Simulation summary

At the RPBE on rescaled r2SCAN geometries level, (100) cleavage through a layer of substitutional Rh on Cu sites in Cu [#225] (3.92 Rh per nm² or 1 per 4 primitive cells of the plane, neutral cell, cut between atomic planes 1.79 Å apart) (remark: the same calculation in r2SCAN missed its lab check) shows a segregation energy per Rh atom from the bulk to the relaxed fracture surface (negative for an embrittler) of 0.42 eV and a relative change in relaxed cleavage energy compared with the pristine crystal of 10.0 %.